Calculations on a sheet of WSe2 (two layers, parallel, Se over Se) with PBE+D3(BJ) yield a conduction band minimum below the vacuum level of 3.6 eV.
With PBE+D3(BJ), we obtain for an ultrathin sheet of ZrSSe (two layers, turned 180°, S over Zr) (remark: doubtful) a conduction band minimum below the vacuum level of 5.3 eV.